Computed values

RuO2 (space group P42/mnm), rutile-type structure, in tension along [001], other stresses relaxed | r²SCAN (remark: past the first instability in r2SCAN) | length of the most stretched Ru–O bond at 25% tensile strain 2.275 Å